Calculated properties

Ca4SnSiO8 (space group Cmmm) was studied in HSE06+BSE, where its n(589 nm) with excitonic effects equals 1.981. Within EAM (force field), Co5Pd3 (space group R3m) is found to have a softest optical mode frequency at q = 0 (negative if unstable) of 44.14 cm^-1. Within r2SCAN+rVV10, Ta4HfW5 (space group P4/mmm) is found to have an atomic volume of 16.9 A^3/atom. Ti2PSb (space group P63/mmc) (+2% uniaxial strain along [11-20], other dimensions held) was studied in optB88-vdW, where its electronic density of states near the Fermi level (within about 0.2 eV) equals 0.423 states/eV per atom, its strain-induced change in total energy equals 4.095 meV per atom and its axial stress under uniaxial loading (tensile positive) equals 3.376 GPa. PbAs (space group P63/mmc) was studied in r2SCAN+rVV10, where its E_form equals 0.04 eV atom⁻¹. Within WC, Ni4Cu3Zn (space group I4/mmm) (remark: doubtful: it includes the strain energy of another functional's geometry) is found to have an E_form of -0.05 eV atom⁻¹. MgCdAgInS4 (space group Cm) was studied in r2SCAN, where its median photon energy of the optical transitions equals 6.119 eV. Sc4S2TeSeCl4 (space group Cm) was studied in PET-OMat-S+D3(BJ) (machine-learned potential), where its softest optical mode frequency at q = 0 (negative if unstable) equals 25.90 cm^-1.